Simulation summary

AlH2F adsorbed on IrAl(110) exposing both Al and Ir atoms was studied in optB88-vdW//rev-vdW-DF2 (remark: the same calculation in rev-vdW-DF2 missed its lab check on binding energies; a bond is so stretched that an adsorbate may be little more than its pieces), where its Gibbs free energy change on adsorption (harmonic) at 200 °C and 10 Pa equals -2.07 eV, its Gibbs free energy change on adsorption (harmonic) at 300 °C and 10 Pa equals -1.82 eV and its Gibbs free energy change on adsorption (harmonic) at 400 °C and 10 Pa equals -1.58 eV. Within r2SCAN+rVV10//rev-vdW-DF2, CH3CH2CH3 adsorbed on CoAl(110) exposing both Al and Co atoms (remark: the same calculation in rev-vdW-DF2 missed its lab check on binding energies; the slab's lower magnetic state isn't used) is found to have a Gibbs free energy change on adsorption (harmonic) at 200 °C and 10 Pa of 0.66 eV, a Gibbs free energy change on adsorption (harmonic) at 300 °C and 10 Pa of 0.87 eV and a Gibbs free energy change on adsorption (harmonic) at 400 °C and 10 Pa of 1.09 eV. the 1,3-cyclohexadiene/W(110) adsorption system (chd: 1,3-cyclohexadiene) was studied in rev-vdW-DF2 (remark: this method missed its lab check on binding energies), where its Gibbs free energy change on adsorption (harmonic) at 200 °C and 10 Pa equals -1.42 eV, its Gibbs free energy change on adsorption (harmonic) at 300 °C and 10 Pa equals -1.13 eV and its Gibbs free energy change on adsorption (harmonic) at 400 °C and 10 Pa equals -0.84 eV. Within optB88-vdW//rev-vdW-DF2, NO on Si-terminated CoSi2(111) (remark: the same calculation in rev-vdW-DF2 missed its lab check on binding energies) is found to have a Gibbs free energy change on adsorption (harmonic) at 200 °C and 10 Pa of -0.47 eV, a Gibbs free energy change on adsorption (harmonic) at 300 °C and 10 Pa of -0.21 eV and a Gibbs free energy change on adsorption (harmonic) at 400 °C and 10 Pa of 0.05 eV.